DFT results

compound & case & functional & remark & Bader charge on the reacting Mo atom in the transition state [e] & Bader charge on the reacting Zn atom in the transition state [e] & Bader charge on the reacting C atom in the transition state [e] \\
\hline
bare Mo(110) & reaction ZnEt2 → ZnEt* + Et* (dissociative adsorption), 1.12 nm² cell & r2SCAN+rVV10 & the saddle may be that of another motion & 0.23 & 0.36 & -0.38 \\